Calculations on Si/Ti-terminated C54-TiSi2(131) with one Ti atom at 4.6 Å depth replaced by Sb (cell edges a₀ < b₀ < c₀) with BEEF-vdW on rescaled rev-vdW-DF2 geometries (remark: the same calculation in rev-vdW-DF2 missed its lab check on pure metals) yield a substitutional impurity formation energy (μ_Sb set by gaseous SbH3 minus 3/2 H2, μ_Ti by bulk solid Ti) of 3.37 eV. With BEEF-vdW on rescaled rev-vdW-DF2 geometries, we obtain for a single Zn-for-Ti substitution 3.1 Å under the mixed Si–Ti termination of TiSi(210) (axes b < c < a) (remark: the same calculation in rev-vdW-DF2 missed its lab check on pure metals) a substitution energy of Zn for Ti relative to bulk Zn and bulk Ti of 2.90 eV and an energy change on moving the impurity to this site from an equivalent site 5.1 Å below the surface of -0.26 eV.